Simulation summary

corundum (Al₂O₃), Feᵢ, lowest-energy configuration for each charge state
functional: HSE06
remark: the spin is unsure; the supercell may bias an open shell's anisotropy; not checked against measurements
(+3/+2) charge transition level above the VBM at -1.5% hydrostatic volume change: 1.844 eV
(+3/+2) charge transition level above the VBM at +1.5% hydrostatic volume change: 2.006 eV
thermodynamic transition level ε(+3/+2) relative to the valence band maximum under -2% biaxial strain in the (001) plane: 1.774 eV
thermodynamic transition level ε(+3/+2) relative to the valence band maximum under +2% biaxial strain in the (001) plane: 1.848 eV
thermodynamic transition level ε(+3/+2) relative to the valence band maximum, uniaxial stress along [100] giving -1% strain: 1.903 eV
thermodynamic transition level ε(+3/+2) relative to the valence band maximum, uniaxial stress along [100] giving +1% strain: 1.910 eV

ordered Hf₀.₅Zr₀.₅O₂ in Pc, No. 7, nearest-neighbor Al_Hf–Ta_Hf pair, ordered alloy, ground-state structure in each charge state
functional: HSE06
remark: the supercell may bias an open shell's anisotropy; not checked against measurements
(0/-1) charge transition level above the VBM at -1.5% hydrostatic volume change: 5.019 eV
(0/-1) charge transition level above the VBM at +1.5% hydrostatic volume change: 4.921 eV
thermodynamic transition level ε(0/-1) relative to the valence band maximum under +2% biaxial strain in the (001) plane: 4.920 eV
thermodynamic transition level ε(0/-1) relative to the valence band maximum, uniaxial stress along [100] giving -1% strain: 4.935 eV
thermodynamic transition level ε(0/-1) relative to the valence band maximum, uniaxial stress along [100] giving +1% strain: 4.996 eV

wurtzite AlN, nearest-neighbor Zn_Al–Zr_Al pair, lowest-energy configuration for each charge state
functional: HSE06
remark: its two charges lie on unlike sites or axes; not checked against measurements
(0/-1) charge transition level above the VBM at -1.5% hydrostatic volume change: 5.052 eV
(0/-1) charge transition level above the VBM at +1.5% hydrostatic volume change: 5.001 eV
thermodynamic transition level ε(0/-1) relative to the valence band maximum under -2% biaxial strain in the (001) plane: 5.370 eV
thermodynamic transition level ε(0/-1) relative to the valence band maximum under +2% biaxial strain in the (001) plane: 4.700 eV
ε(0/-1) − E_VBM for the lowest-energy orientation under [100] uniaxial stress at -1% strain: 5.082 eV
ε(0/-1) − E_VBM for the lowest-energy orientation under [100] uniaxial stress at +1% strain: 4.959 eV

monoclinic HfO₂, nearest-neighbor Mg_Hf–Sn_Hf pair, lowest-energy configuration for each charge state
functional: HSE06
remark: its two charges lie on unlike sites or axes; not checked against measurements
(0/-2) charge transition level above the VBM at -1.5% hydrostatic volume change: 1.477 eV
(0/-2) charge transition level above the VBM at +1.5% hydrostatic volume change: 1.419 eV
thermodynamic transition level ε(0/-2) relative to the valence band maximum under -2% biaxial strain in the (001) plane: 1.540 eV
thermodynamic transition level ε(0/-2) relative to the valence band maximum under +2% biaxial strain in the (001) plane: 1.410 eV
thermodynamic transition level ε(0/-2) relative to the valence band maximum, uniaxial stress along [100] giving -1% strain: 1.482 eV
thermodynamic transition level ε(0/-2) relative to the valence band maximum, uniaxial stress along [100] giving +1% strain: 1.410 eV